DFT results

transition-state theory on rev-vdW-DF2//r²SCAN+rVV10 run on amorphous SiO2 with 4.1 OH per nm², reaction [C4H9O3P]H* + HfCl4 → [C4H9O3P]HfCl3* + HCl at a full inhibitor layer of butylphosphonic acid (bound by BuPO3H2 + OH* → PC4H10O3* + H2O; 3.4 per nm²), 1.45 nm² cell, gas at 10 Pa (remark: not checked against measurements; an unconfirmed saddle; one patch of a glass that a learned potential made; the slab has a lower form; with estimated vibrations) finished: Arrhenius activation energy of the reaction from the adsorbed state (250 °C) = 0.78 eV, log10 of the rate constant of the reaction from the adsorbed state in s⁻¹ (250 °C) = 5.6, log10 of the reaction probability per collision (250 °C) = 0.0